Relaxed structures from a DFT study of Mo((CH3)3CN)2(N(CH3)2)2 adsorbed on Si-terminated tetragonal MoSi2(112) precovered with 3.6 I per nm²

They can include metastable forms and reference structures, such as a clean host or a free molecule. Learned potentials proposed many of the starting structures, and made any amorphous part.

A slab (C12H30I6Mo33N4Si80), relaxed in rev-vdW-DF2 with the first 64 atoms held:
165
Lattice="12.8556 0 0 -0.0108 12.8556 0 0 0 30" pbc="T T F"
Si 0.033 0.033 6
Si 6.461 0.033 6
Si 3.244 3.247 6
Si 9.672 3.247 6
Si 0.028 6.461 6
Si 6.456 6.461 6
Si 3.239 9.675 6
Si 9.667 9.675 6
Si 4.03 0.817 6.673
Si 10.458 0.817 6.673
Si 0.814 4.031 6.673
Si 7.242 4.031 6.673
Si 4.025 7.245 6.673
Si 10.453 7.245 6.673
Si 0.808 10.459 6.673
Si 7.236 10.459 6.673
Mo 1.63 1.631 7.321
Mo 8.058 1.631 7.321
Mo 4.841 4.845 7.321
Mo 11.269 4.845 7.321
Mo 1.624 8.059 7.321
Mo 8.052 8.059 7.321
Mo 4.836 11.273 7.321
Mo 11.263 11.273 7.321
Si 5.657 2.445 7.968
Si 12.085 2.445 7.968
Si 2.44 5.659 7.968
Si 8.868 5.659 7.968
Si 5.652 8.873 7.968
Si 12.079 8.873 7.968
Si 2.435 12.087 7.968
Si 8.863 12.087 7.968
Si 0.015 0.015 8.641
Si 6.443 0.015 8.641
Si 3.226 3.229 8.641
Si 9.654 3.229 8.641
Si 0.01 6.443 8.641
Si 6.438 6.443 8.641
Si 3.221 9.657 8.641
Si 9.649 9.657 8.641
Mo 4.042 0.829 9.289
Mo 10.47 0.829 9.289
Mo 0.826 4.043 9.289
Mo 7.253 4.043 9.289
Mo 4.037 7.257 9.289
Mo 10.465 7.257 9.289
Mo 0.82 10.471 9.289
Mo 7.248 10.471 9.289
Si 1.642 1.643 9.937
Si 8.069 1.643 9.937
Si 4.853 4.857 9.937
Si 11.281 4.857 9.937
Si 1.636 8.071 9.937
Si 8.064 8.071 9.937
Si 4.847 11.285 9.937
Si 11.275 11.285 9.937
Si 5.639 2.427 10.609
Si 12.066 2.427 10.609
Si 2.422 5.641 10.609
Si 8.85 5.641 10.609
Si 5.633 8.855 10.609
Si 12.061 8.855 10.609
Si 2.417 12.069 10.609
Si 8.845 12.069 10.609
Mo 3.237 3.229 11.233
Mo 0.019 6.44 11.247
Mo 9.653 9.662 11.249
Mo 0.035 0.014 11.265
Mo 6.437 0.017 11.27
Mo 9.651 3.218 11.307
Mo 6.439 6.442 11.252
Mo 3.215 9.68 11.265
Si 3.997 0.837 11.823
Si 7.244 4.04 11.849
Si 0.802 10.461 11.85
Si 10.465 0.801 11.861
Si 0.81 4.029 11.863
Si 4.02 7.236 11.854
Si 10.452 7.233 11.856
Si 7.226 10.463 11.858
Si 8.054 1.622 12.659
Si 11.283 4.843 12.73
Si 4.849 4.856 12.738
Si 1.628 8.044 12.729
Si 8.068 8.047 12.733
Si 4.846 11.248 12.74
Si 1.636 1.636 12.768
Si 11.274 11.258 12.757
Mo 5.651 2.433 13.13
Mo 2.421 5.625 13.127
Mo 5.622 8.835 13.122
Mo 12.05 8.82 13.113
Mo 12.055 2.42 13.158
Mo 8.844 5.628 13.15
Mo 8.845 12.051 13.156
Mo 2.382 12.051 13.262
Si 12.831 0.014 13.834
Si 3.3 3.242 13.814
Si 0.074 6.424 13.849
Si 6.462 6.466 13.837
Si 3.259 9.623 13.848
Si 9.747 9.639 13.843
Si 6.587 12.842 13.882
Si 9.709 3.287 13.957
Si 4.348 0.598 14.221
Si 10.37 0.818 14.441
Si 0.964 3.827 14.448
Si 7.232 3.976 14.411
Si 10.564 7.057 14.44
Si 7.416 10.101 14.416
Si 0.8 10.217 14.43
Si 3.99 7.178 14.458
I 2.856 12.703 16.114
N 10.361 0.946 16.33
N 7.232 3.987 16.299
H 5.529 2.702 16.427
H 5.147 4.45 16.368
H 12.476 0.719 16.524
H 11.906 2.412 16.451
H 8.612 5.603 16.503
H 6.888 6.086 16.507
H 9.114 12.075 16.549
H 10.875 11.743 16.555
C 11.678 1.414 16.841
C 5.844 3.694 16.768
C 7.61 5.322 16.842
Mo 8.758 2.437 16.863
I 7.401 9.618 16.921
C 10.089 12.442 16.889
I 1.59 3.86 16.955
I 10.85 7.205 16.974
I 3.913 7.331 16.994
I 0.625 10.133 16.98
H 5.928 12.257 17.376
H 5.012 0.891 17.73
N 7.655 1.39 17.72
H 11.655 1.444 17.94
H 5.818 3.751 17.864
H 7.588 5.285 17.939
H 10.106 12.489 17.987
N 9.663 3.303 18.079
C 5.655 0.114 18.162
H 11.689 4.946 18.507
C 6.889 0.767 18.793
H 8.035 11.77 18.785
H 5.066 12.427 18.927
H 12.277 3.353 19.024
C 11.598 4.174 19.28
H 9.335 5.701 19.332
H 5.661 2.481 19.389
C 10.152 3.676 19.403
C 7.744 12.558 19.489
C 6.422 1.818 19.819
H 8.656 0.142 19.933
H 10.7 1.626 19.929
H 8.209 4.488 20.017
C 9.261 4.802 19.959
H 7.252 2.432 20.187
H 11.918 4.598 20.244
H 7.15 12.094 20.291
C 10.131 2.467 20.351
H 9.112 2.129 20.564
H 5.969 1.299 20.675
H 9.604 5.056 20.972
H 10.604 2.753 21.303

A slab (C12H30I6Mo33N4Si80), relaxed in rev-vdW-DF2 with the first 64 atoms held:
165
Lattice="12.8556 0 0 -0.0108 12.8556 0 0 0 30" pbc="T T F"
Si 0.033 0.033 6
Si 6.461 0.033 6
Si 3.244 3.247 6
Si 9.672 3.247 6
Si 0.028 6.461 6
Si 6.456 6.461 6
Si 3.239 9.675 6
Si 9.667 9.675 6
Si 4.03 0.817 6.673
Si 10.458 0.817 6.673
Si 0.814 4.031 6.673
Si 7.242 4.031 6.673
Si 4.025 7.245 6.673
Si 10.453 7.245 6.673
Si 0.808 10.459 6.673
Si 7.236 10.459 6.673
Mo 1.63 1.631 7.321
Mo 8.058 1.631 7.321
Mo 4.841 4.845 7.321
Mo 11.269 4.845 7.321
Mo 1.624 8.059 7.321
Mo 8.052 8.059 7.321
Mo 4.836 11.273 7.321
Mo 11.263 11.273 7.321
Si 5.657 2.445 7.968
Si 12.085 2.445 7.968
Si 2.44 5.659 7.968
Si 8.868 5.659 7.968
Si 5.652 8.873 7.968
Si 12.079 8.873 7.968
Si 2.435 12.087 7.968
Si 8.863 12.087 7.968
Si 0.015 0.015 8.641
Si 6.443 0.015 8.641
Si 3.226 3.229 8.641
Si 9.654 3.229 8.641
Si 0.01 6.443 8.641
Si 6.438 6.443 8.641
Si 3.221 9.657 8.641
Si 9.649 9.657 8.641
Mo 4.042 0.829 9.289
Mo 10.47 0.829 9.289
Mo 0.826 4.043 9.289
Mo 7.253 4.043 9.289
Mo 4.037 7.257 9.289
Mo 10.465 7.257 9.289
Mo 0.82 10.471 9.289
Mo 7.248 10.471 9.289
Si 1.642 1.643 9.937
Si 8.069 1.643 9.937
Si 4.853 4.857 9.937
Si 11.281 4.857 9.937
Si 1.636 8.071 9.937
Si 8.064 8.071 9.937
Si 4.847 11.285 9.937
Si 11.275 11.285 9.937
Si 5.639 2.427 10.609
Si 12.066 2.427 10.609
Si 2.422 5.641 10.609
Si 8.85 5.641 10.609
Si 5.633 8.855 10.609
Si 12.061 8.855 10.609
Si 2.417 12.069 10.609
Si 8.845 12.069 10.609
Mo 0.029 0.014 11.235
Mo 6.446 0.01 11.248
Mo 9.663 3.236 11.237
Mo 3.229 9.662 11.244
Mo 3.227 3.256 11.26
Mo 0.024 6.441 11.258
Mo 6.433 6.444 11.259
Mo 9.645 9.644 11.299
Si 4.041 0.799 11.863
Si 10.457 0.801 11.855
Si 0.805 4.033 11.857
Si 7.244 4.062 11.902
Si 10.451 7.235 11.864
Si 3.967 7.309 11.854
Si 0.807 10.465 11.866
Si 7.243 10.454 11.877
Si 4.887 4.724 12.622
Si 8.03 8.028 12.574
Si 1.644 1.626 12.716
Si 8.091 1.622 12.746
Si 11.263 4.83 12.727
Si 1.626 8.069 12.739
Si 4.842 11.268 12.727
Si 11.278 11.266 12.748
Mo 5.634 2.379 13.14
Mo 12.057 2.379 13.113
Mo 12.063 8.851 13.143
Mo 2.42 12.066 13.132
Mo 8.848 12.053 13.139
Mo 2.361 5.607 13.237
Mo 8.842 5.627 13.184
Mo 5.656 8.858 13.153
Si 6.473 0.022 13.815
Si 3.265 3.221 13.838
Si 9.784 3.205 13.835
Si 12.839 6.44 13.809
Si 0.091 12.848 13.824
Si 3.332 9.671 13.861
Si 4.688 6.649 14.024
Si 9.692 9.715 13.98
Si 0.806 3.77 14.431
Si 10.411 7.247 14.409
Si 10.631 0.506 14.452
Si 3.883 0.869 14.474
Si 7.491 3.566 14.468
Si 6.993 6.842 14.468
Si 0.986 10.283 14.456
Si 7.205 10.46 14.485
I 2.777 6.459 15.948
H 4.876 11.264 15.872
H 6.816 0.16 16.185
H 10.234 5.325 16.218
N 10.51 7.453 16.227
H 11.539 9.318 16.221
H 5.406 8.457 16.311
N 7.399 10.253 16.298
N 7.156 7.259 16.366
H 12.598 7.885 16.358
H 8.394 5.566 16.645
Mo 8.634 8.789 16.616
C 11.629 8.319 16.667
C 10.682 6.109 16.847
I 11.027 0.062 16.944
I 3.819 1.536 16.948
I 8.166 2.82 16.883
I 0.537 3.582 16.936
H 11.757 5.887 16.916
C 5.095 11.004 16.919
H 6.679 5.309 17.023
C 5.876 7.711 16.959
I 1.393 10.482 16.994
C 7.515 6.021 17.091
H 5.213 6.843 17.066
H 4.685 10.009 17.123
C 7.075 12.544 17.14
H 8.166 12.587 17.245
C 6.588 11.105 17.251
H 4.55 11.718 17.549
H 10.243 6.057 17.847
H 11.625 8.424 17.757
H 6.62 0.297 17.927
H 6.054 8.131 17.956
H 7.705 6.238 18.154
N 9.009 8.729 18.322
C 6.776 10.712 18.71
H 6.509 9.669 18.908
H 7.81 10.886 19.026
H 11.252 7.402 19.343
H 11.198 9.998 19.329
H 6.119 11.35 19.32
C 9.487 8.684 19.707
H 9.777 6.513 19.821
H 9.723 10.861 19.812
C 10.354 7.437 19.969
C 10.315 9.952 19.982
H 7.616 7.771 20.384
C 8.286 8.594 20.673
H 7.711 9.523 20.715
H 10.679 7.464 21.019
H 10.653 9.948 21.029
H 8.665 8.383 21.683

A slab (C12H30I6Mo33N4Si80), relaxed in rev-vdW-DF2 with the first 64 atoms held:
165
Lattice="12.8556 0 0 -0.0108 12.8556 0 0 0 30" pbc="T T F"
Si 0.033 0.033 6
Si 6.461 0.033 6
Si 3.244 3.247 6
Si 9.672 3.247 6
Si 0.028 6.461 6
Si 6.456 6.461 6
Si 3.239 9.675 6
Si 9.667 9.675 6
Si 4.03 0.817 6.673
Si 10.458 0.817 6.673
Si 0.814 4.031 6.673
Si 7.242 4.031 6.673
Si 4.025 7.245 6.673
Si 10.453 7.245 6.673
Si 0.808 10.459 6.673
Si 7.236 10.459 6.673
Mo 1.63 1.631 7.321
Mo 8.058 1.631 7.321
Mo 4.841 4.845 7.321
Mo 11.269 4.845 7.321
Mo 1.624 8.059 7.321
Mo 8.052 8.059 7.321
Mo 4.836 11.273 7.321
Mo 11.263 11.273 7.321
Si 5.657 2.445 7.968
Si 12.085 2.445 7.968
Si 2.44 5.659 7.968
Si 8.868 5.659 7.968
Si 5.652 8.873 7.968
Si 12.079 8.873 7.968
Si 2.435 12.087 7.968
Si 8.863 12.087 7.968
Si 0.015 0.015 8.641
Si 6.443 0.015 8.641
Si 3.226 3.229 8.641
Si 9.654 3.229 8.641
Si 0.01 6.443 8.641
Si 6.438 6.443 8.641
Si 3.221 9.657 8.641
Si 9.649 9.657 8.641
Mo 4.042 0.829 9.289
Mo 10.47 0.829 9.289
Mo 0.826 4.043 9.289
Mo 7.253 4.043 9.289
Mo 4.037 7.257 9.289
Mo 10.465 7.257 9.289
Mo 0.82 10.471 9.289
Mo 7.248 10.471 9.289
Si 1.642 1.643 9.937
Si 8.069 1.643 9.937
Si 4.853 4.857 9.937
Si 11.281 4.857 9.937
Si 1.636 8.071 9.937
Si 8.064 8.071 9.937
Si 4.847 11.285 9.937
Si 11.275 11.285 9.937
Si 5.639 2.427 10.609
Si 12.066 2.427 10.609
Si 2.422 5.641 10.609
Si 8.85 5.641 10.609
Si 5.633 8.855 10.609
Si 12.061 8.855 10.609
Si 2.417 12.069 10.609
Si 8.845 12.069 10.609
Mo 3.225 3.231 11.245
Mo 0.011 6.443 11.245
Mo 6.44 6.443 11.248
Mo 3.225 9.657 11.241
Mo 0.014 0.016 11.257
Mo 6.448 0.014 11.275
Mo 9.656 3.229 11.252
Mo 9.646 9.666 11.269
Si 10.451 0.809 11.834
Si 4.027 0.812 11.854
Si 0.811 4.025 11.85
Si 7.237 4.026 11.859
Si 4.02 7.248 11.856
Si 10.448 7.242 11.855
Si 7.236 10.45 11.876
Si 0.801 10.456 11.861
Si 8.049 1.637 12.741
Si 4.842 4.845 12.73
Si 1.633 8.058 12.742
Si 4.833 11.279 12.744
Si 1.63 1.639 12.761
Si 11.275 4.853 12.751
Si 8.05 8.067 12.763
Si 11.272 11.26 12.758
Mo 5.62 2.422 13.145
Mo 12.054 2.419 13.148
Mo 2.412 5.629 13.127
Mo 8.842 5.633 13.132
Mo 5.62 8.846 13.139
Mo 12.059 8.836 13.136
Mo 2.41 12.053 13.127
Mo 8.831 12.057 13.183
Si 3.235 3.284 13.838
Si 9.66 3.276 13.848
Si 0.04 6.474 13.836
Si 6.473 6.452 13.826
Si 3.27 9.665 13.822
Si 0.071 0.003 13.861
Si 6.429 0.067 13.882
Si 9.665 9.672 13.866
Si 10.435 0.788 14.266
Si 3.838 0.892 14.427
Si 0.717 4.043 14.441
Si 7.204 3.985 14.45
Si 4.053 7.1 14.439
Si 10.436 7.184 14.433
Si 0.906 10.264 14.454
Si 7.066 10.549 14.505
H 6.711 8.244 15.942
H 4.841 9.847 16.182
N 6.919 10.321 16.438
H 11.359 11.866 16.384
H 8.325 8.703 16.57
H 5.18 11.561 16.616
C 7.245 8.875 16.673
H 10.553 1.27 16.821
C 5.475 10.518 16.787
I 3.491 1.025 16.92
I 0.561 3.922 16.945
I 3.939 6.843 16.948
I 10.718 7.055 16.945
I 7.308 4.102 16.965
I 1.223 10.089 16.968
H 10.627 10.477 17.223
C 10.857 11.549 17.318
N 9.655 12.345 17.524
C 9.966 0.903 17.688
H 6.922 8.588 17.68
H 9.048 1.496 17.759
H 5.313 10.264 17.847
Mo 8.02 11.437 18.037
H 11.573 11.688 18.148
H 10.597 1.068 18.583
H 5.387 1.922 18.835
N 7.061 12.702 18.791
H 8.615 7.532 18.98
N 8.445 10.199 19.206
H 10.799 8.916 19.308
H 6.92 2.49 19.532
H 4.507 12.395 19.576
C 6.04 1.858 19.713
C 6.473 0.413 19.995
H 7.186 7.927 19.979
C 8.286 7.901 19.959
C 8.866 9.296 20.261
C 10.405 9.254 20.276
C 5.252 12.404 20.384
H 10.809 10.255 20.487
H 5.502 2.258 20.587
H 5.567 11.369 20.583
H 8.628 7.191 20.727
H 8.396 1.018 20.814
C 7.517 0.432 21.122
H 10.756 8.563 21.057
H 4.777 12.807 21.291
H 7.829 12.274 21.371
C 8.356 9.754 21.635
H 7.267 9.904 21.622
H 8.844 10.686 21.948
H 7.087 0.899 22.021
H 8.59 8.984 22.385

A slab (C12H30I6Mo33N4Si80), relaxed in rev-vdW-DF2 with the first 64 atoms held:
165
Lattice="12.8556 0 0 -0.0108 12.8556 0 0 0 30" pbc="T T F"
Si 0.033 0.033 6
Si 6.461 0.033 6
Si 3.244 3.247 6
Si 9.672 3.247 6
Si 0.028 6.461 6
Si 6.456 6.461 6
Si 3.239 9.675 6
Si 9.667 9.675 6
Si 4.03 0.817 6.673
Si 10.458 0.817 6.673
Si 0.814 4.031 6.673
Si 7.242 4.031 6.673
Si 4.025 7.245 6.673
Si 10.453 7.245 6.673
Si 0.808 10.459 6.673
Si 7.236 10.459 6.673
Mo 1.63 1.631 7.321
Mo 8.058 1.631 7.321
Mo 4.841 4.845 7.321
Mo 11.269 4.845 7.321
Mo 1.624 8.059 7.321
Mo 8.052 8.059 7.321
Mo 4.836 11.273 7.321
Mo 11.263 11.273 7.321
Si 5.657 2.445 7.968
Si 12.085 2.445 7.968
Si 2.44 5.659 7.968
Si 8.868 5.659 7.968
Si 5.652 8.873 7.968
Si 12.079 8.873 7.968
Si 2.435 12.087 7.968
Si 8.863 12.087 7.968
Si 0.015 0.015 8.641
Si 6.443 0.015 8.641
Si 3.226 3.229 8.641
Si 9.654 3.229 8.641
Si 0.01 6.443 8.641
Si 6.438 6.443 8.641
Si 3.221 9.657 8.641
Si 9.649 9.657 8.641
Mo 4.042 0.829 9.289
Mo 10.47 0.829 9.289
Mo 0.826 4.043 9.289
Mo 7.253 4.043 9.289
Mo 4.037 7.257 9.289
Mo 10.465 7.257 9.289
Mo 0.82 10.471 9.289
Mo 7.248 10.471 9.289
Si 1.642 1.643 9.937
Si 8.069 1.643 9.937
Si 4.853 4.857 9.937
Si 11.281 4.857 9.937
Si 1.636 8.071 9.937
Si 8.064 8.071 9.937
Si 4.847 11.285 9.937
Si 11.275 11.285 9.937
Si 5.639 2.427 10.609
Si 12.066 2.427 10.609
Si 2.422 5.641 10.609
Si 8.85 5.641 10.609
Si 5.633 8.855 10.609
Si 12.061 8.855 10.609
Si 2.417 12.069 10.609
Si 8.845 12.069 10.609
Mo 0.018 0.011 11.242
Mo 3.234 3.227 11.237
Mo 9.664 3.225 11.245
Mo 6.452 0.006 11.256
Mo 0.007 6.467 11.252
Mo 6.438 6.459 11.273
Mo 3.226 9.658 11.281
Mo 9.664 9.655 11.265
Si 4.037 0.818 11.843
Si 4.014 7.252 11.849
Si 0.769 10.477 11.816
Si 10.455 0.799 11.868
Si 0.812 4.02 11.851
Si 7.242 4.02 11.852
Si 10.439 7.251 11.867
Si 7.234 10.45 11.889
Si 1.65 1.64 12.738
Si 4.856 4.826 12.707
Si 11.287 4.819 12.699
Si 1.645 8.042 12.738
Si 4.859 11.282 12.731
Si 8.072 1.623 12.751
Si 8.052 8.028 12.754
Si 11.268 11.273 12.779
Mo 5.633 2.416 13.122
Mo 12.068 2.408 13.123
Mo 2.414 5.606 13.111
Mo 8.837 5.59 13.135
Mo 2.424 12.081 13.129
Mo 8.834 12.059 13.161
Mo 5.617 8.832 13.254
Mo 12.029 8.829 13.269
Si 0.071 0.038 13.834
Si 6.477 0.024 13.848
Si 3.297 3.236 13.827
Si 9.737 3.208 13.837
Si 0.118 6.388 13.823
Si 9.63 9.629 13.819
Si 6.527 6.402 13.873
Si 3.342 9.669 13.886
Si 1.079 10.28 14.215
Si 4.059 0.735 14.417
Si 0.925 3.797 14.449
Si 7.368 3.757 14.431
Si 10.657 6.732 14.438
Si 4.185 6.914 14.353
Si 10.539 0.694 14.47
Si 7.274 10.27 14.556
H 8.105 7.688 16.128
I 12.496 9.525 16.135
H 9.677 11.125 16.125
H 2.003 6.592 16.23
N 4.088 7.069 16.186
H 2.385 8.338 16.201
H 3.807 4.958 16.343
N 7.059 10.142 16.302
H 7.801 12.789 16.395
Mo 5.554 8.856 16.547
H 5.499 5.502 16.554
C 2.695 7.367 16.6
C 4.452 5.747 16.766
I 3.935 1.023 16.921
I 11.053 6.239 16.932
H 9.572 9.533 16.942
I 11.006 0.983 16.965
I 7.533 3.362 16.964
I 1.093 3.728 16.98
H 7.91 6.118 16.958
C 9.364 10.609 17.044
C 7.87 7.213 17.09
C 7.886 10.831 17.356
H 2.57 11.229 17.374
C 7.535 12.32 17.354
H 6.459 12.467 17.516
N 6.574 7.619 17.597
H 2.638 7.386 17.697
H 8.648 7.486 17.825
N 4.554 9.53 17.802
H 4.291 5.756 17.854
H 1.818 9.692 17.895
H 9.982 11.01 17.861
H 8.092 12.85 18.14
C 2.394 10.56 18.228
C 7.663 10.255 18.762
H 4.824 11.994 18.822
H 6.526 6 18.931
C 6.325 7.085 18.923
H 8.162 9.283 18.877
C 3.717 10.1 18.856
H 6.606 10.142 19.005
H 1.798 11.106 18.975
H 5.294 7.267 19.233
H 2.949 8.137 19.507
H 8.116 10.943 19.492
C 4.425 11.28 19.55
H 7.012 7.559 19.651
C 3.431 9.03 19.928
H 5.237 10.935 20.202
H 3.687 11.803 20.175
H 4.351 8.735 20.45
H 2.745 9.464 20.671
